First-principles data

Calculations on tau4-FeAl3Si2 in #60 with r2SCAN yield an E_f of -0.15 eV per atom.
Calculations on Fe7Ga in #229 with r2SCAN yield an E_f of -0.07 eV per atom.
With r2SCAN+rVV10, we obtain for Ca2(O2)Cl2 in #12 an E_f of -2.47 eV per atom.
Calculations on Rb4Ag3O2 in #150 with r2SCAN+rVV10 yield an E_f of -0.54 eV per atom.
With r2SCAN+rVV10, we obtain for CdZnSb4 in #14 an E_f of -0.05 eV per atom.
Calculations on ScZr4B4C3 in #164 with PBEsol yield an E_f of -0.89 eV per atom.
Calculations on LuSc3Ir4 in #229 with r2SCAN yield an E_f of -1.07 eV per atom.
With r2SCAN, we obtain for SiOS in #88 an E_f of -1.84 eV per atom.
With r2SCAN, we obtain for Ir2B in #11 an E_f of -0.20 eV per atom.
With r2SCAN, we obtain for CaY2Bi2HfO4 in #38 an E_f of -2.75 eV per atom.
With HSE06, we obtain for Al2S3 (aluminum sulfide) in #36 an E_f of -1.19 eV per atom. As measured, Al2S3 (P61) has a formation enthalpy of -172.9 kcal/mol (298 K, combustion microbomb calorimetry).
With r2SCAN+rVV10, we obtain for TlCuHfTe3 in #63 an E_f of -0.63 eV per atom.
Calculations on CaSiTeO6 in P312 with HSE06 yield an E_f of -2.17 eV per atom.
With r2SCAN, we obtain for SrBiTi2O6 in #225 an E_f of -2.79 eV per atom.
With r2SCAN, we obtain for Ca2AgSc2Ge2O8(AsO4) in I41/acd an E_f of -2.54 eV per atom.
With r2SCAN, we obtain for NF3 (nitrogen trifluoride) in #186 an E_f of -0.53 eV per atom.
With r2SCAN+rVV10, we obtain for RhPS in #198 an E_f of -0.87 eV per atom.
With r2SCAN, we obtain for Ga3Al3O8 in #8 an E_f of -2.61 eV per atom.
With r2SCAN, we obtain for MgAlIrS4 in #74 an E_f of -1.11 eV per atom.
Calculations on Sn5Ge in #68 with r2SCAN yield an E_f of 0.05 eV per atom.
Calculations on Y2Sc4O9 in P63cm with r2SCAN yield an E_f of -3.81 eV per atom.
Calculations on MgCd7Te8 in #216 with r2SCAN+rVV10 yield an E_f of -0.58 eV per atom.
With r2SCAN, we obtain for YInSiO4 in #62 an E_f of -2.83 eV per atom.
With r2SCAN+rVV10, we obtain for B3N3H2 in #59 an E_f of -0.98 eV per atom.
Calculations on Sc3C4 in P4/mnc with r2SCAN yield an E_f of -0.44 eV per atom.
With B3LYP, we obtain for KNaO2 in P63/mmc an E_f of -1.20 eV per atom.
Calculations on BaNi3Ge2 in #194 with r2SCAN yield an E_f of -0.41 eV per atom.
Calculations on Ba2NdAlO5 in #4 with r2SCAN+rVV10 yield an E_f of -3.32 eV per atom.
With r2SCAN, we obtain for CsLa2AgHgTe5 in #14 an E_f of -1.22 eV per atom.
With r2SCAN+rVV10, we obtain for Cd3In in #166 an E_f of 0.02 eV per atom.
Calculations on V6GaSi in #200 with r2SCAN yield an E_f of -0.37 eV per atom.
Calculations on Mo2CH in #166 with r2SCAN yield an E_f of -0.12 eV per atom.